Calculations on Pd substituting for Cu (site 2 of 4) in SrCa3Cu4 (P3m1) (1 in 16) with HSE06 (remark: doubtful: it includes the strain energy of another functional's geometry) yield a substitution energy of -1.29 eV.

With PBEsol, we obtain for the neutral Be vacancy (V_Be) in tetragonal BeN2OSr3 (P4/mmm, no. 123) (supercell size: 28 atoms) (remark: doubtful: the moment doesn't fit the electron count, so bands are partly filled on this k-mesh) a net spin magnetic moment per cell of 1.556 μB and a largest atomic spin magnetic moment of 0.641 μB.